a-In–Ga–Zn–O with cation ratio In:Ga:Zn = 2:1:3, O atom (neighbours Ga at 1.86 Å (which has 4 O), Zn at 1.89 Å (4 O), Zn at 2.02 Å (4 O); 3.76 Å from the defect) at an O vacancy holding one H (charge -1; as H on metal; the missing O was bonded to 2 In and 1 Ga; nearest metals Ga at 2.0 Å, In at 2.4 Å, In at 2.4 Å, Zn at 3.1 Å and Ga at 3.1 Å) by LAK on r2SCAN geometries (remark: such values missed their lab check; a learned potential made the glass; it may ionize in a larger cell; metals trap two of the electrons, and in HSE06 such forms are almost never as stable as charge +1; includes a lasting rearrangement of the glass; the sign means little, as η is near 1) => quadrupole coupling C_Q of ¹⁷O 2.75 MHz, field-gradient asymmetry η 0.99
amorphous InZnO_x (In/Zn = 1/3), O atom (bonded to 1 In and 3 Zn; 3.40 Å from the defect) at an O vacancy with one H 3.2 Å away (charge -1; as H on metal; the missing O was bonded to 4 Zn; the metals nearest to the vacant site are Zn at 1.5 Å, Zn at 1.6 Å, Zn at 2.0 Å, Zn at 2.7 Å and Zn at 3.2 Å) by HSE06 on r2SCAN geometries (remark: such values missed their lab check; a learned potential made the glass; it may ionize in a larger cell; metals trap two of the electrons, and in HSE06 such forms are almost never as stable as charge +1) => quadrupole coupling C_Q of ¹⁷O 4.00 MHz
a-In–Ga–Zn–O with cation ratio In:Ga:Zn = 1:1:4, O atom (bonded to 1 In and 3 Zn at 1.95 to 2.13 Å), defect-free, quenched sample 6 by HSE06 on r2SCAN geometries (remark: such values missed their lab check; a learned potential made the glass) => quadrupole coupling C_Q of ¹⁷O -3.64 MHz
amorphous InGaO_x (In/Ga = 1/5), O atom (bonded to 1 In and 2 Ga at 1.87 to 2.08 Å), defect-free, quenched sample 6 by HSE06 on r2SCAN geometries (remark: such values missed their lab check; a learned potential made the glass) => quadrupole coupling C_Q of ¹⁷O 4.93 MHz